First-principles data

formula, space group, method, result
SrLa2Mg, Immm, r²SCAN, mean Bader charge on strontium atoms 1.11 e; mean Bader charge on lanthanum atoms -0.10 e; mean Bader charge on magnesium atoms -0.91 e
Ba3FeO5, Pnma, r2SCAN+U, mean Bader charge on barium atoms 1.55 e; mean Bader charge on iron atoms 1.73 e; mean Bader charge on oxygen atoms -1.27 e
CeCoSb2, P4/nmm, r²SCAN, mean Bader charge on cerium atoms 1.47 e; mean Bader charge on cobalt atoms -0.25 e; mean Bader charge on antimony atoms -0.61 e
C7H5ONS, P2_1, r2SCAN+rVV10, mean Bader charge on carbon atoms 0.22 e; mean Bader charge on hydrogen atoms 0.16 e; mean Bader charge on oxygen atoms -1.14 e; mean Bader charge on nitrogen atoms -1.32 e; mean Bader charge on sulfur atoms 0.08 e
CaIrGaSn, C2/m, r²SCAN, mean Bader charge on calcium atoms 1.40 e; mean Bader charge on iridium atoms -1.62 e; mean Bader charge on gallium atoms 0.09 e; mean Bader charge on tin atoms 0.13 e
C4H9NO3, P2_12_12_1, r2SCAN+rVV10, mean Bader charge on carbon atoms 0.64 e; mean Bader charge on hydrogen atoms 0.26 e; mean Bader charge on oxygen atoms -1.26 e; mean Bader charge on nitrogen atoms -1.16 e
C6H18I6N2Pb, P2_1/c, r2SCAN+rVV10, mean Bader charge on nitrogen atoms -1.12 e; mean Bader charge on hydrogen atoms 0.19 e; mean Bader charge on lead atoms 1.01 e; mean Bader charge on carbon atoms 0.04 e; mean Bader charge on iodine atoms -0.41 e
Sr4SnBiO, Cmcm, r2SCAN+rVV10, mean Bader charge on strontium atoms 1.37 e; mean Bader charge on tin atoms -1.98 e; mean Bader charge on bismuth atoms -1.95 e; mean Bader charge on oxygen atoms -1.55 e
Y4MgAg3, Pmmm, r²SCAN, mean Bader charge on yttrium atoms 1.45 e; mean Bader charge on magnesium atoms -0.29 e; mean Bader charge on silver atoms -1.84 e
Mg7Zn2Al2, C2/m, r²SCAN, mean Bader charge on magnesium atoms 1.29 e; mean Bader charge on zinc atoms -2.99 e; mean Bader charge on aluminum atoms -1.53 e
C10H16BrN3, Cc, r2SCAN+rVV10, mean Bader charge on carbon atoms 0.20 e; mean Bader charge on hydrogen atoms 0.17 e; mean Bader charge on nitrogen atoms -1.31 e; mean Bader charge on bromine atoms -0.75 e
Ca3Pb, Pm-3m, r²SCAN, mean Bader charge on calcium atoms 1.16 e; mean Bader charge on lead atoms -2.59 e